Simulation summary

Q: What does TPSS give for Mn6InGaC2 (P4/mmm)?
A: The net magnetic moment μ is 0.98 Bohr magnetons per atom.